r²SCAN gives an H atom (neighbours In at 1.85 Å (which has 5 O), In at 2.04 Å (5 O); nearest O at 2.44 and 2.69 Å) at an O vacancy holding one H (charge +1; as H on metal; the missing O was bonded to 3 In; nearest metals In at 1.9 Å, In at 2.2 Å, In at 2.3 Å, Ga at 2.9 Å and Ga at 3.5 Å) in amorphous InGaZnO4 quenched at 3 K/ps (remark: such values missed their lab check, which had only other elements; a learned potential made the glass) a ²H C_Q of 0.059 MHz and an asymmetry parameter η of the electric field gradient tensor of 0.22.